First-principles data

We ran DFT-HSE06 on F_S in freestanding 1L WS2 (2H phase, biaxial strain ε = +2%) (remark: not checked against measurements) and found that its formation energy when neutral (from F2 gas and α-S) is 0.14 eV.